Task: estimate the MACE-MPA-0 (machine-learned potential) result for the (110) face of V<sub>2</sub>Nb<sub>4</sub>C<sub>3</sub> (C2/m) (6.0 Å slab).
Answer: E<sub>surf</sub> 2.71 J/m2

Task: estimate the optB86b-vdW result for a sheet of Hf2TiSe6 (R-3) (1 layer).
Answer: conduction band minimum below the vacuum level 5.36 eV

Q: What does vdW-DF-C09 give for AlCu<sub>2</sub>Co (R-3m)?
A: The DOS within ~0.4 eV of E<sub>F</sub> is 0.701 states/eV per atom, the spin polarization near E<sub>F</sub> is -45.85 % and the maximum spin magnetic moment on a single atom is 1.551 μ_B.

Q: What does PBEsol give for the (100) face of ordered FeSe<sub>0.5</sub>Te<sub>0.5</sub> (Pmmn) (7.8 Å slab) (remark: doubtful)?
A: The DOS within ~0.2 eV of E<sub>F</sub> is 1.129 states/eV per atom.

Q: What does PBEsol give for neutral V<sub>Si</sub> in ThSiS (I4/mmm) (30-atom host supercell)?
A: The DOS within ~0.4 eV of E<sub>F</sub> is 0.299 states/eV per atom.

Task: estimate the PBE result for the (101) face of L10 PtCo (10.9 Å slab).
Answer: net magnetization 1.15 μB/atom

Q: What does r2SCAN give for HfTi2Nb2C2N3 (Imm2)?
A: The calculated VBM–CBM gap is 0.00 eV.

Task: estimate the PBEsol result for NiCoGe<sub>2</sub> (Pmc2<sub>1</sub>).
Answer: average volume per atom 12.9 Å3/atom

Q: What does LDA give for the (110) face of ordered Hf<sub>0.5</sub>Ti<sub>0.5</sub>N (P4/mmm) (6.5 Å slab)?
A: The E<sub>surf</sub> is 1.76 J/m2.

Q: What does PBEsol give for a neutral Cu interstitial in In4Ga3AlN8 (Cm) (32-atom cell)?
A: The greatest distance moved by any host atom is 0.696 Å.

Task: estimate the PBE result for a neutral Nb vacancy in NbPO5 (P4/nmm) (28-atom cell).
Answer: calculated maximum gap around the Fermi energy 2.548 eV and calculated electronic gap between occupied and empty levels 0.000 eV

Task: estimate the r2SCAN result for ZnMgGe<sub>4</sub>O<sub>10</sub> (Amm2).
Answer: isotropic aggregate V<sub>S</sub> 3.804 km/s and Debye temperature (elastic) 577.4 K